First-principles data

orthorhombic Rh<sub>3</sub>PtGe<sub>2</sub> (Pmc2<sub>1</sub>)
functional: r²SCAN
C<sub>abs</sub>/V of a small sphere in water (400–700 nm): 15 μm²/μm³
C<sub>abs</sub>/V of a small sphere in water (700–1350 nm): 4.1 μm²/μm³

tetragonal NaGaPo<sub>2</sub> (I4/mcm)
functional: r²SCAN+rVV10
C<sub>abs</sub>/V of a small sphere in water (400–700 nm): 11 μm²/μm³
C<sub>abs</sub>/V of a small sphere in water (700–1350 nm): 1.1 μm²/μm³

rhombohedral Sr<sub>2</sub>PdZn (R3m)
functional: r²SCAN+rVV10
C<sub>abs</sub>/V of a small sphere in water (400–700 nm): 48 μm²/μm³
C<sub>abs</sub>/V of a small sphere in water (700–1350 nm): 8.7 μm²/μm³

tetragonal Pd<sub>7</sub>AgGe<sub>2</sub> (I4/mmm)
functional: r²SCAN
C<sub>abs</sub>/V of a small sphere in water (400–700 nm): 20 μm²/μm³
C<sub>abs</sub>/V of a small sphere in water (700–1350 nm): 4.7 μm²/μm³

tetragonal MgNi<sub>2</sub>IrC (P4/mmm)
functional: r²SCAN
C<sub>abs</sub>/V of a small sphere in water (400–700 nm): 19 μm²/μm³
C<sub>abs</sub>/V of a small sphere in water (700–1350 nm): 6.0 μm²/μm³

orthorhombic CaMgPtIn (Cmc2<sub>1</sub>)
functional: r²SCAN
C<sub>abs</sub>/V of a small sphere in water (400–700 nm): 22 μm²/μm³
C<sub>abs</sub>/V of a small sphere in water (700–1350 nm): 5.4 μm²/μm³

cubic DyZn (Pm-3m)
functional: r²SCAN
C<sub>abs</sub>/V of a small sphere in water (400–700 nm): 16 μm²/μm³
C<sub>abs</sub>/V of a small sphere in water (700–1350 nm): 6.2 μm²/μm³

CaV2Al20 (Fd-3m)
functional: r²SCAN
C<sub>abs</sub>/V of a small sphere in water (400–700 nm): 8.9 μm²/μm³
C<sub>abs</sub>/V of a small sphere in water (700–1350 nm): 2.5 μm²/μm³

rhombohedral Mg<sub>2</sub>PtCu<sub>3</sub> (R-3m)
functional: r²SCAN
C<sub>abs</sub>/V of a small sphere in water (400–700 nm): 22 μm²/μm³
C<sub>abs</sub>/V of a small sphere in water (700–1350 nm): 3.1 μm²/μm³

monoclinic InGaBi (P2<sub>1</sub>/m)
functional: r²SCAN+rVV10
C<sub>abs</sub>/V of a small sphere in water (400–700 nm): 5.7 μm²/μm³
C<sub>abs</sub>/V of a small sphere in water (700–1350 nm): 1.7 μm²/μm³

monoclinic TiTaNb<sub>4</sub> (C2/m)
functional: r²SCAN
C<sub>abs</sub>/V of a small sphere in water (400–700 nm): 15 μm²/μm³
C<sub>abs</sub>/V of a small sphere in water (700–1350 nm): 3.7 μm²/μm³

orthorhombic NiPdTe (Pnma)
functional: r²SCAN
C<sub>abs</sub>/V of a small sphere in water (400–700 nm): 20 μm²/μm³
C<sub>abs</sub>/V of a small sphere in water (700–1350 nm): 5.2 μm²/μm³

tetragonal Ba<sub>2</sub>Ag<sub>7</sub>In (P-4m2)
functional: r²SCAN
C<sub>abs</sub>/V of a small sphere in water (400–700 nm): 32 μm²/μm³
C<sub>abs</sub>/V of a small sphere in water (700–1350 nm): 4.4 μm²/μm³

IrZn7 (Fm-3m)
functional: r²SCAN
C<sub>abs</sub>/V of a small sphere in water (400–700 nm): 14 μm²/μm³
C<sub>abs</sub>/V of a small sphere in water (700–1350 nm): 4.8 μm²/μm³

tetragonal gallium bismuthide (GaBi) (P4/nmm)
functional: r²SCAN+rVV10
C<sub>abs</sub>/V of a small sphere in water (400–700 nm): 7.4 μm²/μm³
C<sub>abs</sub>/V of a small sphere in water (700–1350 nm): 4.3 μm²/μm³

cubic Ti<sub>3</sub>AgC (Pm-3m)
functional: r²SCAN
C<sub>abs</sub>/V of a small sphere in water (400–700 nm): 14 μm²/μm³
C<sub>abs</sub>/V of a small sphere in water (700–1350 nm): 4.0 μm²/μm³

orthorhombic La<sub>6</sub>ScMg<sub>5</sub> (Cmmm)
functional: r²SCAN
C<sub>abs</sub>/V of a small sphere in water (400–700 nm): 19 μm²/μm³
C<sub>abs</sub>/V of a small sphere in water (700–1350 nm): 4.9 μm²/μm³

cubic NaLuPd<sub>6</sub>O<sub>8</sub> (Pm-3)
functional: r²SCAN
C<sub>abs</sub>/V of a small sphere in water (400–700 nm): 16 μm²/μm³
C<sub>abs</sub>/V of a small sphere in water (700–1350 nm): 4.9 μm²/μm³

orthorhombic La<sub>2</sub>Ru<sub>3</sub> (Cmce)
functional: r²SCAN
C<sub>abs</sub>/V of a small sphere in water (400–700 nm): 9.4 μm²/μm³
C<sub>abs</sub>/V of a small sphere in water (700–1350 nm): 3.3 μm²/μm³

tetragonal BaPt<sub>3</sub>P (P4/nmm)
functional: r²SCAN
C<sub>abs</sub>/V of a small sphere in water (400–700 nm): 16 μm²/μm³
C<sub>abs</sub>/V of a small sphere in water (700–1350 nm): 5.5 μm²/μm³

rhombohedral La<sub>2</sub>CuZnO<sub>6</sub> (R-3)
functional: r²SCAN
C<sub>abs</sub>/V of a small sphere in water (400–700 nm): 31 μm²/μm³
C<sub>abs</sub>/V of a small sphere in water (700–1350 nm): 7.5 μm²/μm³

rhombohedral Cu<sub>3</sub>Al<sub>2</sub> (R-3m)
functional: r²SCAN
C<sub>abs</sub>/V of a small sphere in water (400–700 nm): 11 μm²/μm³
C<sub>abs</sub>/V of a small sphere in water (700–1350 nm): 6.1 μm²/μm³

tetragonal SmFeSi (P4/nmm)
functional: r²SCAN
C<sub>abs</sub>/V of a small sphere in water (400–700 nm): 18 μm²/μm³
C<sub>abs</sub>/V of a small sphere in water (700–1350 nm): 6.8 μm²/μm³

orthorhombic Li<sub>2</sub>Ca<sub>3</sub>N<sub>6</sub> (Pmma)
functional: r²SCAN
C<sub>abs</sub>/V of a small sphere in water (400–700 nm): 53 μm²/μm³
C<sub>abs</sub>/V of a small sphere in water (700–1350 nm): 8.8 μm²/μm³

monoclinic Sc<sub>4</sub>Rh<sub>2</sub>Pt<sub>3</sub> (C2/m)
functional: r²SCAN
C<sub>abs</sub>/V of a small sphere in water (400–700 nm): 16 μm²/μm³
C<sub>abs</sub>/V of a small sphere in water (700–1350 nm): 5.9 μm²/μm³

tetragonal YRh<sub>2</sub>GeSi (I4mm)
functional: r²SCAN
C<sub>abs</sub>/V of a small sphere in water (400–700 nm): 20 μm²/μm³
C<sub>abs</sub>/V of a small sphere in water (700–1350 nm): 5.2 μm²/μm³

hexagonal SrPdP (P-6m2)
functional: r²SCAN
C<sub>abs</sub>/V of a small sphere in water (400–700 nm): 28 μm²/μm³
C<sub>abs</sub>/V of a small sphere in water (700–1350 nm): 6.6 μm²/μm³

YPdPtAl (P-3m1)
functional: r²SCAN
C<sub>abs</sub>/V of a small sphere in water (400–700 nm): 25 μm²/μm³
C<sub>abs</sub>/V of a small sphere in water (700–1350 nm): 5.0 μm²/μm³

monoclinic La<sub>2</sub>Cu<sub>7</sub>Zn<sub>3</sub> (P2/m)
functional: r²SCAN
C<sub>abs</sub>/V of a small sphere in water (400–700 nm): 26 μm²/μm³
C<sub>abs</sub>/V of a small sphere in water (700–1350 nm): 2.9 μm²/μm³

tetragonal FeNi<sub>9</sub>Ga<sub>2</sub> (P4/mmm)
functional: r²SCAN
C<sub>abs</sub>/V of a small sphere in water (400–700 nm): 15 μm²/μm³
C<sub>abs</sub>/V of a small sphere in water (700–1350 nm): 3.1 μm²/μm³

CaNi2Ga2B (P4/mmm)
functional: r²SCAN
C<sub>abs</sub>/V of a small sphere in water (400–700 nm): 18 μm²/μm³
C<sub>abs</sub>/V of a small sphere in water (700–1350 nm): 7.9 μm²/μm³

La4SbSeS2 (P2/m)
functional: r²SCAN+rVV10
C<sub>abs</sub>/V of a small sphere in water (400–700 nm): 16 μm²/μm³
C<sub>abs</sub>/V of a small sphere in water (700–1350 nm): 21 μm²/μm³